r²SCAN gives FeRh7Be4Al4 [P-43m] (remark: the magnetic order is undecided) a maximum local moment m_max of 2.79 Bohr magnetons, a net magnetization of 0.17 T, an abs(P(E_F)) of 61 % and a magnetic energy difference ΔE = E_other − E_FM (lowest-energy other order) of 3 meV per magnetic atom.

r²SCAN gives CuMoO4 [Cmcm] a maximum local moment m_max of 0.70 Bohr magnetons, a net magnetization of 0.00 T and a magnetic energy difference ΔE = E_other − E_FM (lowest-energy other order) of -4 meV per magnetic atom.

r²SCAN predicts that Sc4Ni2In3Si [P2/m] (remark: the magnetic order is undecided) has a maximum local moment m_max of 0.28 Bohr magnetons, a net magnetization of 0.01 T, an abs(P(E_F)) of 2 % and a magnetic energy difference ΔE = E_other − E_FM (lowest-energy other order) of 0.0 meV per magnetic atom.

r²SCAN predicts that Sr2Os2O7 [Fd-3m] has a maximum local moment m_max of 1.11 Bohr magnetons, a net magnetization of 0.00 T and a magnetic energy difference ΔE = E_other − E_FM (lowest-energy other order) of -220 meV per magnetic atom.

r2SCAN+rVV10 predicts that Ta2WO7 [C2/c] (remark: the magnetic order is undecided) has a maximum local moment m_max of 0.90 Bohr magnetons, a net magnetization of 0.20 T, an abs(P(E_F)) of 100 % and a magnetic energy difference ΔE = E_other − E_FM (lowest-energy other order) of 0.0 meV per magnetic atom.

r2SCAN+rVV10 predicts that PbAu2O5 [P1] (remark: the magnetic order is undecided) has a maximum local moment m_max of 0.59 Bohr magnetons, a net magnetization of 0.02 T, an abs(P(E_F)) of 67 % and a magnetic energy difference ΔE = E_other − E_FM (lowest-energy other order) of -2 meV per magnetic atom.

r²SCAN gives NbCr4C2N [R-3m] a maximum local moment m_max of 2.43 Bohr magnetons, a net magnetization of 0.00 T, an abs(P(E_F)) of 0.00 % and a magnetic energy difference ΔE = E_other − E_FM (lowest-energy other order) of -232.6 meV per magnetic atom.

r²SCAN predicts that Li2Fe2Ru2O9 [Pbcn] has a maximum local moment m_max of 3.66 Bohr magnetons, a net magnetization of 0.00 T and a magnetic energy difference ΔE = E_other − E_FM (lowest-energy other order) of -339 meV per magnetic atom.

r²SCAN gives Ti6CuGa [P4/mmm] a maximum local moment m_max of 0.54 Bohr magnetons, a net magnetization of 0.00 T, an abs(P(E_F)) of 0.00 % and a magnetic energy difference ΔE = E_other − E_FM (lowest-energy other order) of -10 meV per magnetic atom.

r²SCAN gives CsTiF3 [P-6m2] a maximum local moment m_max of 0.66 Bohr magnetons, a net magnetization of 0.00 T and a magnetic energy difference ΔE = E_other − E_FM (lowest-energy other order) of -3 meV per magnetic atom.

r2SCAN+U gives La2FeVO6 [P21/c] a maximum local moment m_max of 3.95 Bohr magnetons, a net magnetization of 0.29 T and a magnetic energy difference ΔE = E_other − E_FM (lowest-energy other order) of -59 meV per magnetic atom.

r²SCAN gives Sr5Ru3 [Pmmm] a maximum local moment m_max of 0.10 Bohr magnetons, a net magnetization of 0.00 T and an abs(P(E_F)) of 0.00 %.